Computed values

Within r2SCAN+rVV10//rev-vdW-DF2, the CH2C(CH)CH2* + O* → CH2C(C)CH2* + OH* step on the (10-15) surface of Ru (remark: not checked against measurements) is found to have a reaction energy (each species adsorbed separately) of -0.38 eV.